Calculated properties

Crystal & System & Theory & Remark & IAO-derived net atomic charge q(Si) in the ground state [e] \\
\hline
strained Si pseudomorphic on Si₀.₇₅Ge₀.₂₅(001) & Si atom (bonded to 4 Si at 2.35 to 2.37 Å; 2.9 Å from the defect's centre; 7.6 Å into the Si0.75Ge0.25 from the interface) at interstitial H (charge -1; 7.7 Å into the Si0.75Ge0.25 from the interface) in a stack & HSE06 & one small model of the interface & 0.01 \\
SiO2 on Si(001) under 1.5% biaxial compression & Si atom (bonded to 3 Si at 2.32 to 2.35 Å; 2.5 Å from the defect's centre; 3.5 Å into the Si from the interface) at a Si vacancy (charge -1; spin moment 1 μB; 2.1 Å into the Si from the interface) in a stack & HSE06 & one small model of the interface & -0.06 \\
SiO₂ on the polar planes of SiC (4H polytype) & Si atom (bonded to 4 C at 1.79 to 1.90 Å; bonded to the added C; 5.8 Å into the 4H-SiC from the interface at the Si face (0001) of 4H-SiC) at interstitial C (charge 0; spin moment 2 μB; 6.8 Å into the 4H-SiC from the interface at the Si face (0001) of 4H-SiC) in a stack & HSE06 & one small model of the interface & 1.10 \\
HfO₂/SiO₂ on strained Si₀.₇₅Ge₀.₂₅(001) lattice-matched in plane to Si & Si atom (bonded to 1 O at 1.66 Å, 2 Ge at 2.35 to 2.36 Å and 1 Si at 2.42 Å; bonded to the added O; 0.7 Å into the Si0.75Ge0.25 from the Si0.75Ge0.25/SiO2 interface at the channel's lower face) at a Si dangling bond (backed by two Ge and one Si) with added OH (charge 0; 0.3 Å into the amorphous SiO2 from the Si0.75Ge0.25/SiO2 interface at the channel's lower face) in a stack & HSE06 & one small model of the interface; the alloy is an ordered stand-in & 0.56 \\